compound	space group	case	theory	remark	result
Zn4SeS3	P-43m	interstitial C (C(i)), ordered structure, atoms exchanged with the bulk elements	r2SCAN with HSE06 band edges	a lower state may be missing; not checked against measurements	E_form (E_F at midgap) 5.00 eV; most stable charge state with the Fermi level at midgap 0.00 e
zircon-type ZrSiO4	-	Ru-for-Zr substitution (Ru(Zr)), Δμ_i = 0 for all elements, relative to the elemental phases	HSE06 hybrid DFT	a hybrid suits this metal reservoir poorly; not checked against measurements	E_form (E_F at midgap) 10.19 eV; most stable charge state with the Fermi level at midgap -1 e; ΔE_f(q = +2) with the Fermi energy at the VBM 8.93 eV; ΔE_f(q = +1) with the Fermi energy at the VBM 9.31 eV; ΔE_f(q = 0) with the Fermi energy at the VBM 10.66 eV; ΔE_f(q = -1) with the Fermi energy at the VBM 13.42 eV
Bi3SbTe6	R-3m	interstitial Cu, an ordered alloy, with the pure elements as reservoirs	r2SCAN+rVV10 with HSE06 band edges	a lower state may be missing; not checked against measurements	E_form (E_F at midgap) 0.52 eV; most stable charge state with the Fermi level at midgap 1 e
MgZn3Se4	P-43m	C-for-Zn substitution (C(Zn)), ordered structure, atoms exchanged with the bulk elements	rev-vdW-DF2 with HSE06 band edges	not checked against measurements	E_form (E_F at midgap) 6.11 eV; most stable charge state with the Fermi level at midgap 0.00 e